{"compound": "β-Si3N4 (0001) surface without adsorbates", "system": "surface Si atom (bonded to 3 N, and to Br of the adsorbate; 0.2 Å below the adsorbate-free surface's top heavy atom) beside reacted HBr (split into Br (on Si) and H (on N)), 0.67 nm⁻² coverage", "method": "r2SCAN+rVV10", "remark": "the surface is metastable, as it has a lower form; other products may be lower", "shortest Si-N bond distance [Å]": 1.71, "maximum bond distance r_max(Si–N) [Å]": 1.79, "d(Si–Br_ads) [Å]": 2.19}